Simulation summary

Calculations on the reaction O-SiMe2(OMe)* + H2O → O-SiMe2(OH)* + MeOH (co-reactant's ligand exchange; following O-H* + SiMe2(OMe)2 → O-SiMe2(OMe)* + MeOH; the grafted Si is bonded to one O of the surface) on SiO2(101) (α-cristobalite, 4.9 single silanols/nm²) (1.63 nm² cell) with r2SCAN+rVV10 (remark: this method missed its lab check on barriers; a higher saddle may lie on the way) yield an E_act (adsorbed reactants → TS) of 1.26 eV, a transition state energy ETS referenced to the non-interacting reactants of 0.46 eV and a reverse activation energy relative to the adsorbed products of 1.34 eV.

Calculations on the ligand transfer F* + TiCl4 → Cl* + TiFCl3, which hands Cl to a top Mg atom (originally bonded to 5 F) on (110) MgF2 (1.58 nm² cell) with r2SCAN+rVV10 (remark: this method missed its lab check on barriers; no saddle was found; the ligand ends on another atom) yield an E(TS) − E(adsorbed state) of 1.61 eV.

With rev-vdW-DF2//r2SCAN+rVV10, we obtain for the ligand transfer F* + Sn(acac)2 → acac* + SnF(acac), which hands acac to a top Hf atom (originally bonded to 6 F) on amorphous HfOF2 (1.39 nm² cell) (remark: r2SCAN+rVV10 missed its lab check on barriers; a lower path may exist; one site of one small amorphous model) an E(TS) − E(adsorbed state) of 0.18 eV, an apparent activation barrier relative to the separated reactants of -0.92 eV and a reverse activation energy from the adsorbed products of 0.56 eV.

With RPBE//r2SCAN+rVV10, we obtain for the ligand transfer F* + SiBr4 → Br* + SiFBr3, which hands Br to a top Al atom (originally bonded to 4 F and 2 O) on amorphous AlOF (1.39 nm² cell) (remark: r2SCAN+rVV10 missed its lab check on barriers; a lower path may exist; one site of one small amorphous model; the barrier may be largely the molecule's release from another site; the starting site has a lower form) an E(TS) − E(adsorbed state) of 2.04 eV, an apparent activation barrier relative to the separated reactants of 2.16 eV and a reverse activation energy from the adsorbed products of 0.78 eV.

Calculations on the reaction GeH3SiH3(g) + H* → GeH3* + SiH4(g) (exchange with a surface group; the molecule's Ge atom gives one of its own H atoms to the leaving group, and takes the surface's) at a surface Ge atom next to Si on H-terminated Si(001)-(2×1) (2.36 nm² cell) with HSE06-D3(BJ)//r2SCAN+rVV10 with a CCSD(T) cluster correction (remark: not checked against measurements) yield an E_act (adsorbed reactants → TS) of 1.66 eV, a transition state energy ETS referenced to the non-interacting reactants of 1.17 eV, a reverse activation energy relative to the adsorbed products of 2.01 eV and an overall activation energy (maximum energy increase from any state to any later state, including desorption) of 1.66 eV.

With rev-vdW-DF2//r2SCAN+rVV10, we obtain for the etch step (*C)2(*CF)CF + HF(g) → (*C)(*CF)CF2 + *CH (HF breaking the C-C back bond) on diamond(100)-(2×1) with each dimer atom capped by one F (1.01 nm² cell) (remark: r2SCAN+rVV10 missed its lab check on barriers) an E_act (adsorbed reactants → TS) of 6.78 eV, a transition state energy ETS referenced to the free reactants of 6.71 eV, an energy barrier for the reverse reaction of 2.02 eV and an overall energy barrier (largest rise from any state to a later one) of 6.78 eV.

Calculations on the reaction H* + H* → H2(g) (recombinative desorption) at the two atoms of one dimer (Si-H and Si-H) on 2 × 1 H-covered (001) surface of cubic 3C-SiC (1.52 nm² cell) with RPBE//r2SCAN+rVV10 (remark: r2SCAN+rVV10 missed its lab check on barriers; a higher saddle may lie on the way; other bonds change too) yield a forward activation energy of 3.32 eV and a reverse activation energy from the adsorbed products of 0.54 eV.

With rev-vdW-DF2//r2SCAN+rVV10, we obtain for the etch step (*Ge)(*GeH)2Ge(NH2) + H2O(g) → (*Ge)(*GeH)Ge(NH2)(OH) + *GeH2 (H2O breaking the Ge-Ge chain bond) on H-covered Ge(110) with one adatom bound to each topmost Ge (1.36 nm² cell) (remark: r2SCAN+rVV10 missed its lab check on barriers) an E_act (adsorbed reactants → TS) of 2.20 eV, a transition state energy ETS referenced to the free reactants of 1.85 eV and an energy barrier for the reverse reaction of 0.81 eV.

Calculations on the etch step *Ga + *NH2 + HF(g) → *Ga-F + NH3(g) (HF turning NH2 into NH3; once the site has reacted with 1 HF) on GaN(10-10) surface with one NH2 on every surface Ga atom and one H on every surface N atom (0.99 nm² cell) with r2SCAN+rVV10 (remark: not checked against measurements; a barrierless path may exist; a higher saddle may lie on the way; a lower path may exist; the saddle covers only a later part of the step; the saddle may be that of another motion) yield an activation energy barrier with the start of the path taken as zero of 1.24 eV, a transition state energy ETS referenced to the free reactants of 0.48 eV and an overall activation energy (maximum energy rise from any state to any later state, desorption included) of 1.24 eV.

With HSE06-D3(BJ)//r2SCAN+rVV10 with a ωB97M-V cluster correction, we obtain for the etch step (*N)2(*NH)SiH + H2O(g) → (*N)2SiH(OH)···*NH2 (H2O adding across the Si-N back bond (to *NH)) on β-Si3N4(0001) (NH2: 6.0 nm⁻², NH: 6.0 nm⁻²) (1.50 nm² cell) (remark: r2SCAN+rVV10 missed its lab check on barriers) an E_act (adsorbed reactants → TS) of 1.85 eV.

With rev-vdW-DF2//r2SCAN+rVV10, we obtain for the reaction O-H* + Sn(NEtMe)4 → O-Sn(NEtMe)3* + HNEtMe (first ligand exchange) on hydroxylated rutile SnO2 (110) surface with terminal and bridging OH densities of 4.7 and 4.7 nm⁻² respectively (1.29 nm² cell) (remark: r2SCAN+rVV10 missed its lab check on barriers; a barrierless path may exist; a lower path may exist; crowded by its periodic images; other bonds change too; sensitive to the slab's thickness) a barrier height referenced to the adsorbed state of 0.01 eV, a relative energy of the transition state (zero = separated reactants) of -0.96 eV and a reverse activation energy from the adsorbed products of 0.80 eV.

Calculations on the etch step *Ti + *OH + HF(g) + NH3(g) → *Ti-F + H2O(g) + NH3(g) (HF turning OH into H2O, with NH3 as the proton's relay, with its F going to Ti) on hydroxylated tetragonal SrTiO3(001), SrO-ended, with 3.3 OH that bridge two Sr and 3.3 lattice OH per nm² (1.21 nm² cell) with RPBE//r2SCAN+rVV10 (remark: not checked against measurements; a higher saddle may lie on the way; the saddle covers only a later part of the step; the surface is metastable, as it has a lower form) yield a transition-state energy relative to the initial state of the path of 0.82 eV and an apparent activation barrier relative to the separated reactants of -0.66 eV.